DFT results

With HSE06, we obtain for TaNbNi2Al4 (space group Cm, monoclinic) a theoretical band gap of 0.00 eV.
Calculations on the (100) surface of BaIrPtGa2 (space group P4/nmm) (4.4 Å film) with r²SCAN+SOC yield a theoretical band gap of 0.00 eV.
With PBEsol, we obtain for TlBO3 (space group R-3c, rhombohedral) a theoretical band gap of 0.74 eV.
Calculations on a (001) film of Ca2ScO3 (about 10 Å thick ({110} on the underlying cubic axes), with Mg for the outermost Ca) with HSE12s yield a theoretical band gap of 0.00 eV.
Calculations on the (001) surface of Pd7InSb2As2 (space group C2/m) (15.1 Å film) with HSE06 yield a theoretical band gap of 0.00 eV.
With PBEsol, we obtain for Mn6Fe6Pt2CoNi (space group I4mm, tetragonal) (remark: doubtful) a theoretical band gap of 0.00 eV.
Calculations on the (11-20) surface of YAgSe2 (space group P-3m1) (4.0 Å film) with HSE06 yield a theoretical band gap of 2.38 eV.
Calculations on a wurtzite-stannite Ag2ZnGeS4(110) slab (film thickness 10.2 Å) with HSE03 yield a theoretical band gap of 2.36 eV. Measurements on bulk Ag2ZnGeS4 (tetragonal, I-42m) find a band gap of 2.5 eV.
Calculations on a Hf2CrN3(001) slab (space group I4/mmm, tetragonal) (film thickness 19.7 Å) with HSE06 yield a theoretical band gap of 0.00 eV.
With WC, we obtain for Ba2La2Zr3TiN10 (space group I4mm) a theoretical band gap of 0.00 eV.
With r2SCAN, we obtain for a (110)-oriented slab of FeIr4Zn (≈8-Å-thick layer) (remark: not the ground state) a theoretical band gap of 0.00 eV.
With HSEsol+SOC, we obtain for an AgBi2O3F(010) slab (space group P2_1/m, monoclinic) (film thickness 7.1 Å) a theoretical band gap of 3.37 eV.
With PBEsol, we obtain for Al4Si (space group I4/m, tetragonal) a theoretical band gap of 0.00 eV.
With HSE06, we obtain for Hf3Ni2Ge4 (space group C2/m) a theoretical band gap of 0.00 eV.
With HSE06, we obtain for a La5CoAu2(100) slab (space group Pbam, orthorhombic) (film thickness 13.5 Å) a theoretical band gap of 0.00 eV.
Calculations on NdAlSi2 (space group P-3m1, trigonal) with PBEsol yield a theoretical band gap of 0.00 eV.
With PBEsol, we obtain for a Ti2TaSi6(001) slab (space group C222, orthorhombic) (film thickness 13.1 Å) a theoretical band gap of 0.00 eV.
Calculations on a Ti5Pd(110) slab (space group P4/mmm, tetragonal) (film thickness 8.2 Å) with HSE06 yield a theoretical band gap of 0.00 eV.
With HSE06, we obtain for GeC7 (space group Cm, monoclinic) a theoretical band gap of 2.49 eV.
Calculations on Y2NiIn (space group P4/mmm, tetragonal) with HSE06 yield a theoretical band gap of 0.00 eV.
With HSE06, we obtain for a (100) film of Hf4Ru3Ir (about 11 Å thick ({110} on the underlying cubic axes), with Pt for the outermost Ru) a theoretical band gap of 0.00 eV.
Calculations on a Ta10Ge7(10-10) slab (space group P-31m, trigonal) (film thickness 13.4 Å) with r2SCAN yield a theoretical band gap of 0.00 eV.
With M06-2X, we obtain for BiSb7S12 (space group Pm, monoclinic) a theoretical band gap of 4.01 eV.
With HSEsol, we obtain for the (100) surface of Ca6ZnAl (space group I4/mmm) (13.2 Å film) a theoretical band gap of 0.00 eV.